{"formula": "GaO4Ta", "sg": "Pnc2", "case": "(1 1 0) surface plane, film 8.5 angstroms in thickness", "xc": "HISS", "remark": "doubtful: it includes the strain energy of another functional's geometry", "surface energy [J/m²]": 1.49}
{"formula": "In8S3Se3Te2", "sg": "Pm", "case": "Ge substitutional on In (GeIn) (site 3 of 8), site fraction 1/16", "xc": "r2SCAN meta-GGA", "remark": "doubtful: the moment doesn't fit the electron count, so bands are partly filled on this k-mesh", "total spin magnetic moment of the cell [Bohr magnetons]": 0.556, "largest on-site spin moment [Bohr magnetons]": 0.082}
{"formula": "In4MgNi2", "sg": "R-3m", "xc": "MACE-MPA-0 (machine-learned potential)", "volume per atom [Å³ per atom]": 21.4}
{"formula": "HfS5Se3Sn3", "sg": "Pm", "case": "Bi substitutional on Sn (BiSn) (site 2 of 3), site fraction 1/9", "xc": "optB88-vdW", "remark": "doubtful", "total spin magnetic moment of the cell [Bohr magnetons]": 0.226, "largest on-site spin moment [Bohr magnetons]": 0.019}
{"formula": "PrSF", "sg": "P4/nmm", "xc": "r2SCAN meta-GGA", "magnetic moment per atom [μB/atom]": 0.67}
{"formula": "AgAl3", "sg": "P4/nmm", "case": "(1 0 0) surface plane, film 7.2 angstroms in thickness", "xc": "DFT-LDA", "theoretical E_gap [eV]": 0.00}
{"formula": "Bi4CdCuS8", "sg": "C2/m", "xc": "r2SCAN meta-GGA", "remark": "doubtful: the cell and its end members may not have kept one structure", "CuBi2S4–CdBi2S4 mixing energy (C2/m endmembers as reference) [meV per atom]": 13.62}
{"formula": "CoPt3", "sg": "R-3m", "case": "(11-20) surface plane, film 4.1 angstroms in thickness", "xc": "r2SCAN meta-GGA", "work function φ [eV]": 4.80}
{"formula": "AgCo", "sg": "P-3m1", "case": "Au substitutional on Ag (AuAg) (site 3 of 3), Au doping level: 4.17%", "xc": "GGA-PBEsol", "density of electronic states g(E) within roughly 0.4 eV on either side of the Fermi level [states/eV per atom]": 0.832, "spin polarization around the Fermi energy [%]": -57.42, "total spin magnetic moment of the cell [Bohr magnetons]": 38.21, "largest on-site spin moment [Bohr magnetons]": 1.709}
{"formula": "CaRb2S2Se2Zn2", "sg": "Cm", "xc": "DSH", "theoretical E_gap [eV]": 3.80}
{"formula": "Br6CaPb2", "case": "S substitutional on Br (SBr) (next to 3 Pb) in a sheet, site fraction 1/18", "xc": "r2SCAN meta-GGA", "CBM depth below vacuum [eV]": 6.51}
{"formula": "As2Cd", "sg": "Pna21", "case": "(1 1 0) surface plane, film 9.9 angstroms in thickness", "xc": "r2SCAN meta-GGA", "mean distance to the closest neighbouring atom [angstrom]": 2.482, "distance between the top and bottom atomic planes of the slab [angstrom]": 7.820, "minimum atomic pair distance r_min [angstrom]": 2.400}
{"formula": "NiAs-type CoS", "case": "(10-10) surface plane, film 5.7 angstroms in thickness", "xc": "HISS", "density of electronic states g(E) within roughly 0.2 eV on either side of the Fermi level [states/eV per atom]": 0.228}
{"formula": "Cd3Te7Zn4", "sg": "P1", "case": "Sb substitutional on Te (SbTe) (site 3 of 7), site fraction 1/14", "xc": "GGA-PBEsol", "energy of substitution [eV]": 1.42}
{"formula": "AlAuCu3Ga3Zr4", "sg": "R3m", "xc": "r2SCAN meta-GGA", "S-wave velocity of the polycrystalline material [km/s]": 2.900, "ΘD (elastic) [K]": 364.1}
{"formula": "GeS3SnTe", "sg": "P1", "xc": "PET-MAD-S 1.6+D3(BJ) (machine-learned potential)", "B0 [GPa]": 22}
{"formula": "Bi2Hg", "sg": "P-3m1", "case": "(10-11) surface plane, film 9.4 angstroms in thickness", "xc": "PBEsol+D3(BJ)", "work function φ [eV]": 4.09}
{"formula": "MnTa2", "sg": "I4/mmm", "case": "(0 0 1) surface plane, film 14.5 angstroms in thickness", "xc": "HSE03", "density of electronic states g(E) within roughly 0.2 eV on either side of the Fermi level [states/eV per atom]": 0.545}
{"formula": "HgS3TeZn3", "sg": "P3m1", "case": "(11-20) surface plane, film 6.0 angstroms in thickness", "xc": "r2SCAN meta-GGA", "CBM depth below vacuum [eV]": 3.81}
{"formula": "A15 Fe", "case": "(0 0 1) surface plane, film 9.4 angstroms in thickness", "xc": "EAM (force field)", "surface energy [J/m²]": 2.17, "measured": "Fe (phase not stated): mean surface energy = 2 J/m² (solid, at elevated temperature)"}
{"formula": "AuLaO", "sg": "R-3m", "xc": "HSE06 hybrid DFT", "volume per atom [Å³ per atom]": 21.4}
{"formula": "KAg3ZrSeS3", "sg": "R3m", "xc": "MS-PBEl", "reciprocal of the direction-averaged inverse hole effective mass [mₑ]": 0.940}
{"formula": "Mo2Pd3", "sg": "I4/mmm", "case": "(1 0 1) surface plane, film 8.1 angstroms in thickness", "xc": "MEAM (force field)", "surface energy [J/m²]": 2.04}
{"formula": "Bi4MgRh2", "sg": "R-3m", "xc": "GGA-PBEsol", "volume per atom [Å³ per atom]": 24.0}